Simulation summary

We ran r2SCAN meta-GGA on tetragonal Au$_{2}$MnSiSe$_{4}$ (space group I$\bar{4}$2m) and found that its magnetic moment is 0.6 μB/atom.
We ran DFT (PBEsol) on trigonal Ru$_{3}$Cu$_{2}$Co$_{7}$ (space group P3m1) and found that its magnetic moment is 0.8 μB/atom.
We ran BLYP on Fe2WCSn (space group P4/mmm) (-2% biaxial strain in the (001) plane) and found that its magnetic moment is 0.7 μB/atom.
When monoclinic CsCrSb$_{2}$S$_{7}$ (space group C2) is calculated with HSE06 hybrid DFT, the magnetic moment is 0.3 μB/atom.
We ran DFT-LDA on tetragonal CsRbIrCl$_{4}$Br$_{2}$ (space group I$\bar{4}$m2) and found that its magnetic moment is 0.1 μB/atom.
We ran DFT (PBEsol) on Sc3CoIn2 (space group P4/mmm) and found that its magnetic moment is 0.0 μB/atom.
When hexagonal EuAuBi (space group P6$_{3}$/mmc) is calculated with r2SCAN meta-GGA, the magnetic moment is 2.3 μB/atom.
When trigonal VNb$_{2}$Pt$_{2}$S$_{10}$ (space group P$\bar{3}$m1) is calculated with DFT-LDA, the magnetic moment is 0.1 μB/atom.
When MnRh5Ag2 (space group I4/mmm) (on the lattice of MnRh5Cu2) is calculated with HSE06 hybrid DFT, the magnetic moment is 0.4 μB/atom.
We ran r2SCAN meta-GGA on tetragonal Sc$_{2}$MnCdC (space group P4/mmm) (at the lattice parameters of Sc$_{2}$MnAuC) and found that its magnetic moment is 0.6 μB/atom.
We ran DFT (PBEsol) on L12 Fe3Ga (space group Pm-3m) and found that its magnetic moment is 1.7 μB/atom.
When tetragonal MgMn$_{2}$Pt$_{9}$ (space group P4/mmm) is calculated with SOGGA, the magnetic moment is 0.7 μB/atom.
When triclinic VI$_{5}$ (space group P$\bar{1}$) (external pressure of 6 GPa) is calculated with rev-vdW-DF2, the magnetic moment is 0.1 μB/atom.
When tetragonal EuLi$_{4}$P$_{3}$ (space group P4/mmm) is calculated with PBEsol+SOC, the magnetic moment is 0.8 μB/atom.
We ran HSE06 hybrid DFT on orthorhombic Ba$_{2}$CoAuN$_{2}$ (space group Pmmm) (at the lattice parameters of Ba$_{2}$CoCuN$_{2}$) and found that its magnetic moment is 0.0 μB/atom.
When CaCoNiGe2 (space group I-4m2) (-3% biaxial strain in the (001) plane, other dimensions held) is calculated with HSE06 hybrid DFT, the magnetic moment is 0.2 μB/atom.
We ran HSE06 hybrid DFT on Li3GdSb2 (space group P-3m1) and found that its magnetic moment is 1.2 μB/atom.
We ran AM05+U on hexagonal NpCl$_{3}$ (space group P6$_{3}$/m) (uniaxially strained by +1.5% along [0001], zero transverse strain) and found that its magnetic moment is 1.0 μB/atom.
When VTe2 (space group Pnnm) is calculated with HSE06 hybrid DFT (remark: not the ground state), the magnetic moment is 0.0 μB/atom.
We ran DFT (PBEsol) on Li5Co2S4Br (space group Imm2) and found that its magnetic moment is 0.0 μB/atom.
We ran r2SCAN meta-GGA on trigonal CoTi$_{2}$Cu$_{2}$ (space group P$\bar{3}$m1) and found that its magnetic moment is 0.3 μB/atom.
We ran HSE06 hybrid DFT on orthorhombic ZrCuAl (space group Imma) (at the lattice parameters of TiCuAl) and found that its magnetic moment is 0.4 μB/atom.
When tetragonal MnPd$_{2}$Al (space group P4/mmm) is calculated with EV93 (remark: not the ground state), the magnetic moment is 1.1 μB/atom.
We ran HSE06 hybrid DFT on trigonal Ru$_{3}$Co$_{4}$Sn$_{2}$ (space group P$\bar{3}$m1) (at the lattice parameters of Fe$_{3}$Co$_{4}$Sn$_{2}$) (remark: doubtful: this method may have relaxed the cell to another structure than the given one) and found that its magnetic moment is 1.2 μB/atom.